Simulation summary

Calculations on Cs3GaS3 (space group C2/m) with DFT (r2SCAN) yield an incompressibility of 18 GPa.

Calculations on KSrNi2H6 (space group Fm-3m) with DFT (r2SCAN) yield an incompressibility of 74 GPa.